Calculated properties

Formula & System & Theory & Remark & BE(C 1s) relative to E$_{vac}$ of the surface prior to adsorption (single-line experimental calibration) [eV] \\
\hline
amorphous HfO$_2$ surface with F at an areal density of 6.7 atoms/nm² & C atom (bonded to 3 H and Si; one of 2 alike) of intact adsorbed SiMe2(NMe2)2, 0.84 nm⁻² coverage & r2SCAN ΔSCF on r2SCAN+rVV10 geometries & its lab check passed, but had no case like this; one small patch, and a learned potential made the glass; the surface is metastable, as it has a lower form & 290.51 \\